PBEsol ΔSCF on r²SCAN geometries predicts that N on O's site next to Ta on Hf's site in monoclinic HfO2 (P21/c) (charge 0, on the O site with 4 Hf at 2.14 to 2.25 Å, atom: Ta with 1 N at 1.97 Å and 6 O at 1.98 to 2.23 Å, part of the defect) (remark: such values missed their lab check, which had only other elements; the frozen core may make Ta's shifts 10 to 20% too large) has a Ta 4f core-level binding energy shift relative to substitutional Ta on the Hf site in charge state +1 of -0.83 eV.
r²SCAN ΔSCF predicts that the Ta_Zr–Sc_Zr complex in baddeleyite (zirconium dioxide) (charge 0, atom: Ta with 7 O at 1.94 to 2.24 Å, part of the defect) (remark: such values missed their lab check, which had only other elements; the frozen core may make Ta's shifts 10 to 20% too large) has a Ta 4f core-level binding energy shift relative to substitutional Ta on the Zr site in charge state +1 of -0.24 eV, an initial-state term of ΔE_B(Ta 4f) (reference: Ta on the Zr site, defect charge +1) of -0.24 eV and a final-state contribution to the Ta 4f core-level shift relative to Ta on the Zr site in charge state +1 of 0.00 eV.
PBEsol ΔSCF on r²SCAN geometries predicts that a Ta atom (bonded to 1 H at 1.78 Å, 2 O at 2.03 to 2.10 Å and 5 N at 2.25 to 2.44 Å; bonded to the added H; 0.5 Å outside the electrode's outer plane) at interstitial H (1.8 Å into the amorphous HfO2 from the electrode's outer plane) in a stack of amorphous HfO2 between TaN(001) electrodes with 4.8 more O per nm² (remark: atoms' shifts narrowly missed their lab check; one small model of the interface; the stack has a lower, rebuilt form) has a ΔBE (Ta 4f, same atom, with defect minus without) of -0.10 eV, a Ta 4f initial-state shift referenced to the same atom without the defect of -0.18 eV and a final-state term of ΔE_B(Ta 4f) relative to the same atom in the defect-free model of 0.08 eV.
PBEsol ΔSCF on r²SCAN geometries predicts that the Ta_Hf–Si_Hf complex in ordered Hf0.5Zr0.5O2 (No. 7) (polar orthorhombic phase, Hf and Zr in alternate (001) planes, charge -1, atom: Ta with 7 O at 1.93 to 2.19 Å, part of the defect) (remark: such values missed their lab check, which had only other elements; the frozen core may make Ta's shifts 10 to 20% too large; less sure, as charge may have moved towards the hole) has a Ta 4f core-level binding energy shift relative to substitutional Ta on the Hf site in charge state +1 of -1.27 eV.